First-principles data

Crystal & Space group & System & expt. & Functional & Remark & Result \\
\hline
ordered WAl$_{0.75}$In$_{0.25}$O$_{4}$ & P$\bar{1}$, No. 2 & - & - & AM05 & doubtful: it includes the strain energy of another functional's geometry & E$_{f}$ -2.20 eV atom⁻¹ \\
TiPd$_{6}$Bi & P4/mmm, No. 123 & neutral vacant bismuth site, 32-atom cell & - & r²SCAN+D3(BJ)-ATM & - & density of states within about 0.4 eV of the Fermi energy 0.483 states/eV per atom \\
Ca$_{2}$Pd$_{3}$AuGa$_{4}$ & P$\bar{4}$m2, No. 115 & neutral palladium-on-gallium antisite (site 3 of 3), 30-atom cell & - & HISS & - & density of states within about 0.4 eV of the Fermi energy 0.362 states/eV per atom \\
Ba$_{3}$Fe$_{2}$O$_{5}$Te & P4/mmm, No. 123 & oxygen-site phosphorus (site 2 of 2), 1 in 15 & - & r²SCAN+rVV10 & not the ground state & total spin magnetic moment of the cell 28.45 Bohr magnetons; largest single-site spin moment (m$_{max}$) 3.884 Bohr magnetons \\
orthorhombic magnesium silicon nitride & - & silicon-site palladium, 1 in 8 & undoped MgSiN2 (Pna21): band gap 5.6 eV (X-ray emission and absorption) & GW (G0W0@r²SCAN) & - & calculated largest eigenvalue gap in the neighborhood of the Fermi level 2.067 eV; calculated energy separation between the highest filled and lowest empty states 1.558 eV \\
(11$\bar{2}$0)-oriented NbCuSe$_{2}$ surface & P6$_{3}$mc, No. 186 & 8.8 Å film & - & DFT-HSE06 & - & calculated band gap E$_{g}$ 0.37 eV \\
TiRh$_{4}$Zn$_{2}$Al & P4/mmm, No. 123 & titanium-site vanadium, 1 in 4 & - & DFT-r2SCAN & - & cell length a 4.222 Å; lattice constant c 6.031 Å; avg. dopant–NN distance (8 neighbors) 2.580 Å; lattice volume change on a per-atom basis -0.485 % \\
(1 1 0)-oriented Ti$_{2}$NbCo surface & P4/mmm, No. 123 & 8.5 Å film & - & DFT-r2SCAN & - & density of states within about 0.2 eV of the Fermi energy 0.892 states/eV per atom \\
MnPt$_{5}$ & C2/m, No. 12 & - & - & PBEsol+DMFT & not the ground state & calculated band gap E$_{g}$ 0.00 eV \\
(11$\bar{2}$0)-oriented In$_{5}$N$_{3}$P$_{2}$ surface & R3m, No. 160 & 5.6 Å film & - & DFT-r2SCAN & - & electron affinity (EA) 4.53 eV \\
RbSbF$_{3}$Br & P$\bar{1}$, No. 2 & antimony-site germanium, 1 in 6 & - & DFT-HSE06 & doubtful: the result may have an error that comes from the set-up or the analysis & largest single-site spin moment (m$_{max}$) 0.175 Bohr magnetons \\
hexagonal perovskite Ba$_{5}$Ta$_{4}$O$_{15}$ & - & oxygen-site silicon (site 3 of 3), 1 in 15 & - & DFT-r2SCAN & doubtful: the moment doesn't fit the electron count, so bands are partly filled on this k-mesh & total spin magnetic moment of the cell 1.5 Bohr magnetons; largest single-site spin moment (m$_{max}$) 0.601 Bohr magnetons \\
(1 0 0)-oriented Ti$_{5}$Si surface & Cmmm, No. 65 & 9.8 Å film & - & vdW-DF-cx & doubtful: it includes the strain energy of another functional's geometry & surface energy σ 2.14 J m-2 \\
ordered Hf$_{0.5}$Ti$_{0.5}$WO$_{4}$ & Imm2, No. 44 & neutral vacant tungsten site (site 1 of 2), 36-atom cell & - & DFT-r2SCAN & - & density of states within about 0.4 eV of the Fermi energy 0.324 states/eV per atom \\
(1 0 0)-oriented Ta$_{8}$Pt surface & I4/mmm, No. 139 & 9.6 Å film & - & DFT-HSE06 & doubtful: it includes the strain energy of another functional's geometry & surface energy σ 3.37 J m-2 \\
(11$\bar{2}$0)-oriented RbTlZn$_{2}$Sb$_{2}$ surface & P$\bar{3}$m1, No. 164 & 4.5 Å film & - & DFT (LDA) & doubtful: it includes the strain energy of another functional's geometry & surface energy σ 0.54 J m-2 \\